First-principles data

When the S_O–Mg_Hf center in monoclinic hafnium oxide (charge 0, on the O site with 3 Hf at 2.04 to 2.14 Å, atom: O with 1 S at 1.70 Å, 1 Mg at 2.10 Å and 2 Hf at 2.20 to 2.45 Å, 1.7 Å from the defect) is calculated with HSE06 ΔSCF on r²SCAN geometries (remark: such values missed their lab check), the O 1s XPS chemical shift vs. the equivalent site in the defect-free crystal is 1.71 eV and the ΔE_B(O 1s) relative to the perfect-crystal O site average is 1.46 eV.
When an O atom (neighbours Ga at 1.85 Å (which has 4 O), In at 2.00 Å (5 O), In at 2.03 Å (5 O); 2.68 Å from the defect) at an O vacancy holding one H (charge +1; as H on metal; the missing O was bonded to 3 In and 1 Ga; nearest metals Ga at 1.9 Å, In at 2.3 Å, In at 2.6 Å, In at 2.7 Å and Ga at 3.6 Å) in amorphous ternary oxide containing indium and gallium in a mole ratio of 1 to 1 is calculated with r²SCAN ΔSCF (remark: not checked against measurements; a learned potential made the glass; without the cell's charged background, about 0.2 eV higher per unit of positive charge), the E_B(O 1s) − ⟨E_B(O 1s, defect-free film)⟩ is 0.40 eV.
When an O atom (bonded to 4 Al at 1.85 to 2.27 Å; 2.4 Å from the defect's centre; 2.2 Å into the amorphous Al2O3 from the interface at the C face (000-1) of 4H-SiC) at an O vacancy (charge +2; 2.1 Å into the amorphous Al2O3 from the interface at the C face (000-1) of 4H-SiC) in a stack of Al2O3/4H-SiC(0001) is calculated with HSE06 ΔSCF (remark: atoms' shifts narrowly missed their lab check; one small model of the interface; includes a wider rearrangement of the stack), the ΔE_B(O 1s) relative to the same atom in the defect-free system is 1.64 eV.
We ran r²SCAN ΔSCF on r²SCAN+rVV10 geometries on an O atom (bonded to Mo, and to 3 Mo of the surface) of intact adsorbed MoOCl4 on Mo(110)-(2×1)-O (θ = 1/2, 3-fold hollow sites) (adsorbed at a surface density of 0.89 × 10¹⁴ per cm²) (remark: not checked against measurements; partly dissociated, with a bond stretched by over 18%; at best metastable, as a reacted form is lower) and found that its BE(O 1s) + Φ(adsorbate-free surface) − BE(O 1s, O bonded to Mo in MoOCl4 gas) is -3.36 eV, its O 1s BE shift, initial-state part (adsorbate-free surface WF added, reference: O bonded to Mo in gas-phase MoOCl4) is -1.03 eV and its O 1s BE shift due to final-state effects, referenced to O bound to Mo in MoOCl4 vapor (WF of the adsorbate-free surface added to the BE) is -2.33 eV.
When an O atom (neighbours Zn at 1.88 Å (which has 4 O), Zn at 1.96 Å (4 O), Zn at 1.97 Å (4 O), Zn at 2.04 Å (3 O); 3.03 Å from the defect) at interstitial H (charge -1; as H on metal; nearest metals Zn at 1.6 Å, Ga at 2.1 Å, Ga at 2.4 Å, Zn at 3.0 Å and Zn at 3.1 Å) in amorphous ternary oxide containing gallium and zinc in a mole ratio of 1 to 1 is calculated with HSE06 ΔSCF on r²SCAN geometries (remark: not checked against measurements; a learned potential made the glass; usually not the lowest form at this charge; without the cell's charged background, about 0.2 eV higher per unit of positive charge), the E_B(O 1s) − ⟨E_B(O 1s, defect-free film)⟩ is -0.48 eV.
When an O atom (neighbours Ga at 1.86 Å (which has 5 O), Ga at 1.92 Å (5 O), In at 2.24 Å (5 O)) in amorphous ternary oxide containing indium and gallium in a mole ratio of 3 to 1 (quenched sample no. 6, free of defects) is calculated with r²SCAN ΔSCF (remark: not checked against measurements; a learned potential made the glass), the E_B(O 1s) − ⟨E_B(O 1s, defect-free film)⟩ is 0.05 eV.
When an O atom (bonded to 2 Si at 1.61 to 1.62 Å with an angle of 165°; 2.4 Å from the defect's centre; 3.0 Å into the amorphous SiO2 from the interface) at an O vacancy (charge 0; 0.9 Å into the amorphous SiO2 from the interface) in a stack of SiO2 film on the Si(110) substrate is calculated with r²SCAN ΔSCF on HSE06 geometries (remark: atoms' shifts narrowly missed their lab check; one small model of the interface), the ΔBE(O 1s) vs. the interior mean of defect-free amorphous SiO2 is -0.27 eV.
When an O atom (bonded to 4 Hf at 2.11 to 2.32 Å; 2.5 Å from the defect's centre; 3.5 Å into the amorphous HfO2 from the electrode's outer plane) at H on O's site (1.3 Å outside the electrode's outer plane) in a stack of W(110)/amorphous HfO2/W(110) with an excess of 6.2 O atoms nm⁻² is calculated with LAK ΔSCF on r²SCAN geometries (remark: atoms' shifts narrowly missed their lab check; one small model of the interface; the stack has a lower, rebuilt form), the ΔE_B(O 1s) relative to the same atom in the defect-free system is 0.11 eV.
We ran r²SCAN ΔSCF on HSE06 geometries on an O atom (bonded to 1 H at 1.01 Å and 2 Al at 1.75 to 1.85 Å; bonded to the added H; 2.3 Å into the amorphous Al2O3 from the interface) at an O vacancy with added 2 H (charge +4; 2.0 Å into the amorphous Al2O3 from the interface) in a stack of amorphous Al2O3 on an amorphous SiO2 substrate (remark: atoms' shifts narrowly missed their lab check; one small model of the interface; includes a wider rearrangement of the stack; an unsure alignment; atoms move off their sites; the passivant doesn't stay bonded at the defect) and found that its ΔBE(O 1s) vs. the interior mean of defect-free amorphous Al2O3 is 3.41 eV.
When an O atom (of a hydroxyl; neighbours Ga at 1.91 Å (which has 4 O), In at 2.25 Å (5 O), Zn at 2.45 Å (5 O); H at 0.982 Å; 0.98 Å from the defect) at interstitial H (charge +1; as a hydroxyl; nearest metals Ga at 2.5 Å, In at 2.7 Å, In at 2.9 Å, Zn at 3.1 Å and Ga at 3.1 Å) in amorphous In-Ga-Zn oxide (In:Ga:Zn = 2:3:1) is calculated with r²SCAN ΔSCF (remark: a learned potential made the glass; without the cell's charged background, about 0.2 eV higher per unit of positive charge), the E_B(O 1s) − ⟨E_B(O 1s, defect-free film)⟩ is 0.95 eV.
We ran r²SCAN ΔSCF on an added O atom (bonded to 1 Al at 1.86 Å and 3 Mo at 2.08 to 2.19 Å; 1.1 Å outside the electrode's outer plane) at interstitial O (1.1 Å outside the electrode's outer plane) in a stack of amorphous Al2O3 between Mo(110) electrodes with 6.2 more O per nm² (remark: atoms' shifts narrowly missed their lab check; one small model of the interface; the stack has a lower, rebuilt form; the shift's zero is unsure by a few tenths of an eV) and found that its O 1s BE shift (reference: mean peak position in defect-free amorphous Al2O3, 3–5.5 Å from the metal) is -1.27 eV.
We ran HSE06 ΔSCF on r²SCAN geometries on an O atom (neighbours Ga at 1.98 Å (which has 5 O), In at 2.11 Å (6 O), In at 2.16 Å (6 O), In at 2.19 Å (6 O)) in amorphous ternary oxide containing indium and gallium in a mole ratio of 2 to 1 (quenched sample no. 5, free of defects) (remark: not checked against measurements; a learned potential made the glass) and found that its E_B(O 1s) − ⟨E_B(O 1s, defect-free film)⟩ is 0.11 eV.